Computed values

When a surface O atom (bonded to H and Si, and to Hf of the adsorbate; donating an H bond to O; 2.7 Å below the adsorbate-free surface's top heavy atom; one of 2 alike) beside intact adsorbed HfBr4 on TMS-silylated amorphous SiO$_{2}$ with 2.1 O-SiMe3 and 2.1 OH per nm² (adsorption density 0.69 nm⁻²) is calculated with r2SCAN ΔSCF on r2SCAN+rVV10 geometries (remark: its lab check passed, but had no case like this; one small patch, and a learned potential made the glass; the surface is metastable, as it has a lower form), the O 1s core ionization energy (relative to the vacuum level of the surface with no adsorbate, calibrated using one experimental peak) is 538.13 eV, the ΔBE(O 1s) vs. the substrate peak is 0.55 eV, the ΔBE_initial(O 1s) vs. substrate peak is 0.54 eV and the screening component of the substrate-referenced oxygen 1s binding-energy shift is 0.01 eV. When a surface O atom (bonded to H and 2 Hf; accepting an H bond from O; 0.3 Å below the adsorbate-free surface's top heavy atom) beside reacted Cl2 (split into Cl (on Hf) and Cl (on N)) on amine-functionalized monoclinic HfO$_{2}$(001) bearing 3.8 bridging NH$_{2}$ and 3.8 bridging OH groups per square nanometer (adsorption density 0.95 nm⁻²) is calculated with r2SCAN ΔSCF on r2SCAN+rVV10 geometries (remark: its lab check passed, but had no case like this; the surface is metastable, as it has a lower form; other products may be lower), the O 1s core ionization energy (relative to the vacuum level of the surface with no adsorbate, calibrated using one experimental peak) is 536.48 eV, the ΔBE(O 1s) vs. the substrate peak is 1.77 eV, the ΔBE_initial(O 1s) vs. substrate peak is 0.87 eV and the screening component of the substrate-referenced oxygen 1s binding-energy shift is 0.90 eV. When a surface O atom (bonded to H and Ti, and to Ti of the adsorbate; 0.4 Å above the adsorbate-free surface's top heavy atom) beside the adsorbed product of the step O-H* + Ti(OMe)4 → O-Ti(OMe)3* + MeOH on hydroxylated anatase TiO$_{2}$(001) slab with 4.7 terminally bound OH per nm² of surface (adsorption density 0.78 nm⁻²) is calculated with r2SCAN ΔSCF on r2SCAN+rVV10 geometries (remark: its lab check passed, but had no case like this; the real surface's full reconstruction is left out; the product may have lower forms), the O 1s core ionization energy (relative to the vacuum level of the surface with no adsorbate, calibrated using one experimental peak) is 537.70 eV, the ΔBE(O 1s) vs. the substrate peak is 2.05 eV, the ΔBE_initial(O 1s) vs. substrate peak is 0.59 eV and the screening component of the substrate-referenced oxygen 1s binding-energy shift is 1.46 eV. We ran r2SCAN ΔSCF on r2SCAN+rVV10 geometries on a surface O atom (bonded to 2 Al, and to Al of the adsorbate; accepting an H bond from O; level with the adsorbate-free surface's top heavy atom) beside the adsorbed product of the step O-AlH2(NEtMe2)* + H2O → O-AlH(OH)(NEtMe2)* + H2 (earlier: AlH3(NEtMe2) binds at O-H and loses H as H2) on surface-hydroxylated (0001) α-Al$_{2}$O$_{3}$ (areal density of bridging OH = 15.3 nm⁻²) (adsorption density 0.73 nm⁻²) (remark: its lab check passed, but had no case like this; the product may have lower forms) and found that its O 1s core ionization energy (relative to the vacuum level of the surface with no adsorbate, calibrated using one experimental peak) is 533.47 eV, its ΔBE(O 1s) vs. the substrate peak is -0.77 eV, its ΔBE_initial(O 1s) vs. substrate peak is -0.96 eV and its screening component of the substrate-referenced oxygen 1s binding-energy shift is 0.19 eV.